Simulation summary

P3121 GaPO4(10-10) on Pbca HfO2(011); r2SCAN+rVV10 with HSE06 band edges; valence-band edge of GaPO₄ above that of HfO₂ -3.40 eV; conduction-band edge of GaPO₄ above that of HfO₂ -2.70 eV
Pnma BiCuS2(001) on F-43m ZnTe(100); r2SCAN+rVV10 with HSE06 band edges; valence-band edge of BiCuS₂ above that of ZnTe -1.25 eV; conduction-band edge of BiCuS₂ above that of ZnTe -2.08 eV